Computed values

[hybrid DFT (HSE06)] TaGe2 [P3212], Mo substituting for Ta, 1 in 9: mean density of states in a window of roughly ±0.4 eV centred on EF = 0.252 states/eV per atom
[HISS] CaLa₂CBi [P4/mmm, No. 123]: mean density of states in a window of roughly ±0.4 eV centred on EF = 0.366 states/eV per atom, G_Hill = 45.81 GPa, Young's modulus E in the Hill approximation = 110.6 GPa, second-order elastic constant C11 = 141.5 GPa, second-order elastic constant C12 = 23.13 GPa, second-order elastic constant C13 = 30.91 GPa
[hybrid DFT (HSE06)] Ru5Pt7 [Cm], neutral C interstitial, 36-atom cell: mean density of states in a window of roughly ±0.4 eV centred on EF = 0.716 states/eV per atom
[LAK] TaWMo₂N₄ [C2, No. 5]: mean density of states in a window of roughly ±0.4 eV centred on EF = 0.504 states/eV per atom
[hybrid DFT (HSE06)] Ba₂Au [I4/mmm, No. 139], Sr incorporated on the Ba sublattice, 1 in 18: mean density of states in a window of roughly ±0.4 eV centred on EF = 0.805 states/eV per atom
[r²SCAN+rVV10] ScHfRuCo [F-43m], Ni substituting for Co, 1 in 8 (remark: doubtful: the cells may be in different spin or electronic states, so their differences needn't come from the stated change): mean density of states in a window of roughly ±0.4 eV centred on EF = 0.357 states/eV per atom, total magnetization of the cell = 3.566 Bohr magnetons
[DFT (r2SCAN)] Ca2CoNi3As4 [P-4m2], neutral Ni interstitial, 30-atom cell: mean density of states in a window of roughly ±0.4 eV centred on EF = 0.445 states/eV per atom, electron spin polarization in an energy window around EF = -7.47 %, total magnetization of the cell = 5.138 Bohr magnetons, maximum site-projected spin moment = 1.390 Bohr magnetons
[DFT-PBEsol] V2Cr3 [I4/mmm], Zr substituting for V, 1 in 10: mean density of states in a window of roughly ±0.4 eV centred on EF = 0.845 states/eV per atom
[DFT (LDA)] Mo3Cr13 [Amm2], V substituting for Cr (site 3 of 7), 1 in 26: mean density of states in a window of roughly ±0.4 eV centred on EF = 0.861 states/eV per atom
[TM] Nb₂TeSe₅ [Pm, No. 6]: mean density of states in a window of roughly ±0.4 eV centred on EF = 0.370 states/eV per atom
[DFT-PBEsol] D019 Ti3In [P63/mmc], Co substituting for Ti, 1 in 18: mean density of states in a window of roughly ±0.4 eV centred on EF = 1.268 states/eV per atom, electron spin polarization in an energy window around EF = 0.11 %, total magnetization of the cell = 2.183 Bohr magnetons, maximum site-projected spin moment = 1.266 Bohr magnetons
[optPBE-vdW] RhCo₂ [Fd3̄m, No. 227], neutral Rh antisite on the Co site, 24-atom cell: mean density of states in a window of roughly ±0.4 eV centred on EF = 1.273 states/eV per atom, electron spin polarization in an energy window around EF = -54.95 %, total magnetization of the cell = 35.69 Bohr magnetons, maximum site-projected spin moment = 1.835 Bohr magnetons